{"formula": "Ag5Pb2O6", "sg": "P-31m", "case": "(11-20) surface, ending in O over Ag2Pb2 (out of Ag3Pb2) and O", "xc": "r2SCAN meta-GGA", "electron work function [eV]": 4.74}
{"formula": "orthorhombic Ca2BiVO6 (calcium bismuth vanadium oxide)", "sg": "Cmc21, #36", "case": "lanthanum-for-calcium substitution", "xc": "r²SCAN with HSE06 band edges", "spectral width of the emission at room temperature (h⁺ capture, initial q = 0) [eV]": 0.71}
{"formula": "Sb1.8Bi0.2Te3", "sg": "R-3m, #166", "case": "substitutionally disordered alloy", "xc": "HSE06 hybrid DFT", "calculated E_gap [eV]": 0.45}
{"formula": "tetragonal barium dioxide", "case": "nitrogen-for-oxygen substitution", "xc": "r²SCAN with HSE06 band edges", "ZPL for capture of a valence-band hole (initial charge state -1) [eV]": 2.68, "relaxation energy E_rel (hole capture, initial charge -1) [eV]": 1.11, "average phonon energy for hole capture in charge state -1 [meV]": 87, "lower bound on the HR factor for hole capture at charge -1": 12.8, "classical nonradiative hole-trapping barrier (defect charge -1 before capture) [eV]": 0.55, "emission maximum assuming radiative hole capture by a center of charge -1 [eV]": 1.56}
{"formula": "triclinic RuP3 (ruthenium phosphide)", "sg": "P-1, #2", "case": "sulfur-for-phosphorus substitution, 2i position, fractional coordinates 0.18, 0.05, 0.94", "xc": "r²SCAN with HSE06 band edges", "remark": "further charges may be stable", "E(1+/0) - E_VBM [eV]": 1.91, "E_CBM - E(1+/0) [eV]": 0.02}
{"formula": "tetragonal Sr2CuMnO3S(001) surface", "sg": "P4/nmm, #129", "case": "terminated by O over Sr", "xc": "r2SCAN meta-GGA", "electron work function [eV]": 2.94}
{"formula": "triclinic Bi7Nb3O18 (bismuth niobium oxide)", "sg": "P1, #1", "case": "oxygen vacancy, 1a site at (0.31, 0.47, 0.93)", "xc": "r²SCAN with HSE06 band edges", "remark": "further charges may be stable", "E(2+/0) - E_VBM [eV]": 2.55, "E_CBM - E(2+/0) [eV]": 0.70}
{"formula": "GaAl4Sb5", "sg": "Imm2", "case": "(110) surface, ending in half a plane of Ga over Sb", "xc": "r²SCAN+rVV10", "surface energy per unit area [J m-2]": 0.88}
{"formula": "orthorhombic Ba2Cu3P4 (barium copper phosphide)", "sg": "Ibam, #72", "case": "(110) facet, terminated by P over Ba", "xc": "r2SCAN meta-GGA", "directionally averaged tensile surface stress [N/m]": 0.1}
{"formula": "triclinic C14H14CoN2O8", "sg": "P-1, #2", "xc": "r²SCAN+rVV10", "area-normalized exfoliation energy [meV/Å^2]": 27.4, "exfoliation energy E_exf [meV per atom]": 47, "single-layer ionization energy (IE) [eV]": 4.07, "monolayer electron affinity χ [eV]": 3.06}
{"formula": "trigonal MgGeTeO6", "sg": "P-31c, #163", "case": "tellurium vacancy, chemical potential limit: equilibrium with host decomposition phases", "xc": "r²SCAN with HSE06 band edges", "remark": "further charges may be stable", "formation energy in the +4 charge state with the Fermi level at the valence band maximum [eV]": 6.00, "formation energy in the +3 charge state with the Fermi level at the valence band maximum [eV]": 5.50, "formation energy in the +2 charge state with the Fermi level at the valence band maximum [eV]": 6.73, "formation energy in the +1 charge state with the Fermi level at the valence band maximum [eV]": 8.23, "formation energy in the 0 charge state with the Fermi level at the valence band maximum [eV]": 10.19, "formation energy in the -1 charge state with the Fermi level at the valence band maximum [eV]": 12.93}
{"formula": "monoclinic CrBr2Cl", "sg": "C2/m, #12", "xc": "HSE06 hybrid DFT", "calculated band gap energy E_g of the free-standing monolayer [eV]": 3.35}
{"formula": "tetragonal Ti2CN(100) surface", "sg": "P4/mmm, #123", "case": "terminated by half a plane of TiC over TiN", "xc": "r2SCAN meta-GGA", "electron work function [eV]": 3.71}
{"formula": "orthorhombic BaAl4S7 (barium aluminum sulfide)", "sg": "Pmn21, #31", "case": "sulfur on the aluminum site, Wyckoff position 4b at (0.25, 0.18, 0.42)", "xc": "r²SCAN with HSE06 band edges", "remark": "further charges may be stable", "ZPL for capture of a valence-band hole (initial charge state -3) [eV]": 2.31, "relaxation energy E_rel (hole capture, initial charge -3) [eV]": 0.61, "average phonon energy for hole capture in charge state -3 [meV]": 31, "lower bound on the HR factor for hole capture at charge -3": 19.4, "classical nonradiative hole-trapping barrier (defect charge -3 before capture) [eV]": 1.19, "emission maximum assuming radiative hole capture by a center of charge -3 [eV]": 1.70}
{"formula": "tetragonal LaOBr (lanthanum oxide bromide)", "sg": "P4/nmm, #129", "case": "(001) facet, terminated by Br over La", "xc": "r2SCAN meta-GGA", "calculated band gap at the surface [eV]": 4.29}
{"formula": "monoclinic Ag2Al2TeSe3(001) surface", "sg": "C2, #5", "case": "terminated by Ag over Te, from the bulk band edges", "xc": "HSE06 hybrid DFT", "ionisation energy [eV]": 5.91}